First-principles data

formula & case & functional & remark & result \\
\hline
amorphous InZnO_x (In/Zn = 1/2) & O atom (bonded to 2 In and 2 Zn; 3.16 Å from the defect) at an O vacancy holding one H (charge +1; as H on metal; the missing O was bonded to 4 In; nearest metals In at 1.9 Å, In at 2.2 Å, In at 2.5 Å, Zn at 2.9 Å and In at 2.9 Å) & LAK on r2SCAN geometries & such values missed their lab check; a learned potential made the glass & ¹⁷O QCC (C_Q) 2.53 MHz \\
non-crystalline SiO$_2$ of normal mass density from a bond-switching simulation & one CO2 molecule, static structure, most stable location in one simulation box, center-to-nearest-atom distance in undisturbed glass: 2.98 Å, shortest O···O contact: 2.85 Å & r2SCAN+rVV10 & the glass is a bond-switching model & atoms-in-molecules (AIM) net molecular charge -0.01 e; length of the molecule's longest bond 1.169 Å; largest shift in position of a host atom 0.15 Å; strain energy E$_{strain}$ of the host glass 0.02 eV \\